DFT results

r2SCAN run on orthorhombic Al₇Ta₁₆SbO₄₈ in Fmmm finished: formation energy = -2.97 eV/atom
r²SCAN+rVV10 run on hexagonal YGa₃ in P6₃/mmc finished: volume = 18.9 Å³/atom
r²SCAN+rVV10 run on tetragonal ZrAsS in P4/nmm, (211) facet finished: surface energy = 0.70 J/m2
r2SCAN run on tetragonal Ba₈AuTa₇O₁₆N₈ in P4mm finished: net magnetic moment = 0.00 μB/atom
r2SCAN run on orthorhombic Na₃CuCl₄ in Pmn2₁ finished: theoretical band gap = 2.23 eV
r2SCAN run on monoclinic CsCOF₃ in P2₁/c finished: electronic permittivity by r2SCAN = 2.05
r2SCAN run on tetragonal ZrNbPd₆ in P4/mmm, Bᵢ finished: binding energy of one added B atom = -0.97 eV, volume that one added B atom takes up = 9.8 Å³, change of the cell's net moment with one B atom added = -4.47 μB
r2SCAN run on Mn6Rh5Ga in Cmmm finished: energy of the cheapest swap of two unlike atoms = 0.03 eV